Computed values

| crystal | space group | theory | remark | result |
|---|---|---|---|---|
| Hf₅Sn₄ | P6₃/mcm | r²SCAN+rVV10 | - | rigidity modulus 73 GPa; Young's modulus (Y) 182 GPa |
| Mg4Fe3SnP16O48 | P-1 | r²SCAN+U | the magnetic order is undecided | net magnetic moment μ 0.1 Bohr magnetons per atom |